- reaction MoH2(EtCp)2* → MoH2(EtCp)* + (EtCp)* on Mo(110): RPBE//rev-vdW-DF2 (remark: it probably has a faster way to split) transition-state energy relative to the adsorbed reactant 0.42 eV, saddle-point energy with respect to the gaseous reactant -1.75 eV